Simulation summary

Formula	System	Theory	Remark	Bader charge of Mo (ground state) [e]	Bader charge of Mo (with the core hole, counting its charge) [e]
bare Mo(110)	surface Mo atom (bonded to 10 Mo, and to N and Si of the adsorbate; 0.1 Å above the adsorbate-free surface's top heavy atom) beside reacted SiMe2(NMe2)2 (split into C5H15N2Si (on Mo) and CH3 (on Mo)), coverage 0.89 per nm²	r2SCAN on r2SCAN+rVV10 geometries	other products may be lower	0.22	-0.24